Calculated properties

r²SCAN run on ordered Sn0.75Si0.25O2 [Immm] finished: effective mass of electrons = 0.25 m_0
rVV10 run on MoSeTe [Pnnm] finished: effective mass of electrons = 0.55 m_0
optB88-vdW run on Y2CBr2 [R-3m], 2D sheet, layer count 3 finished: effective mass of electrons = 0.34 m_0
mBEEF run on CsRbMgMnF6 [Pmmm] (remark: doubtful) finished: effective mass of electrons = 4.14 m_0
r²SCAN run on MgZn2F6 [P-31m] finished: effective mass of electrons = 0.50 m_0
r²SCAN run on Cd2KF5 [Immm] finished: effective mass of electrons = 0.49 m_0
GGA-PBEsol run on CuScSeS [Cm] (remark: doubtful) finished: effective mass of electrons = 0.62 m_0
GGA-PBEsol run on Na2AgAuPb2Se4 [P-1] finished: effective mass of electrons = 0.27 m_0